Calculated properties

## AuCuO4F2 (C2), sheet, 1 layer
PBE+D3(BJ) results
E<sub>vac</sub> − E<sub>VBM</sub>: 7.00 eV

## Li2HCl (R-3m), (11-20) surface, 15.0 Å film
HSE06@PBE results
E<sub>vac</sub> − E<sub>VBM</sub>: 6.24 eV